{"compound": "MgGaScO4", "space_group": "No. 160", "method": "LDA", "average electron effective mass [m_0]": 0.41}
{"compound": "C10H18Br2N4S2Sn", "space_group": "P-1", "system": "-2.4% uniaxial strain along [010]", "method": "rVV10", "remark": "doubtful: the cells may differ in a second way, such as a distortion that only some of them made, so their differences needn't come from the stated change", "average electron effective mass [m_0]": 2.60}
{"compound": "AlIn2N3", "space_group": "No. 156", "system": "+0.5% uniaxial strain along [0001]", "method": "r²SCAN", "average electron effective mass [m_0]": 0.11}
{"compound": "tetragonal SiS2", "space_group": "I-42d", "system": "at 6 GPa", "method": "PBEsol", "average electron effective mass [m_0]": 0.37}
{"compound": "SnHf2Mg2O8", "space_group": "No. 12", "method": "HSE06", "average electron effective mass [m_0]": 0.44}
{"compound": "GaBN2", "space_group": "Aem2", "system": "at 4 GPa", "method": "LDA", "average electron effective mass [m_0]": 0.75}
{"compound": "Zn4Hg4S7Se", "space_group": "No. 156", "method": "r2SCAN+rVV10", "average electron effective mass [m_0]": 0.09}
{"compound": "Mg8TiSi3O16", "space_group": "Pm", "method": "PBEsol", "average electron effective mass [m_0]": 0.61}
{"compound": "LiCd2GaS4", "space_group": "I-4", "method": "HSE06", "average electron effective mass [m_0]": 0.23}
{"compound": "CdTe2O5", "space_group": "No. 15", "method": "MS1", "average electron effective mass [m_0]": 0.39}
{"compound": "Al3N2P", "space_group": "No. 36", "method": "mBJ", "average electron effective mass [m_0]": 0.43}
{"compound": "ZnLi2SiTe4", "space_group": "No. 82", "method": "r²SCAN", "average electron effective mass [m_0]": 0.76}
{"compound": "Ag3AsSe3", "space_group": "No. 161", "system": "+0.75% biaxial strain in the (0001) plane", "method": "mBJ", "average electron effective mass [m_0]": 0.47}
{"compound": "Ca2KCsSb2", "space_group": "No. 99", "method": "PBEsol", "average electron effective mass [m_0]": 0.60}
{"compound": "Cd3Mg3S2Te4", "space_group": "P3m1", "method": "PBEsol", "average electron effective mass [m_0]": 0.15}
{"compound": "anti-Ruddlesden–Popper Bi2Ca4O", "system": "+1.2% shear strain between [001] and [100]", "method": "HLE16", "average electron effective mass [m_0]": 0.30}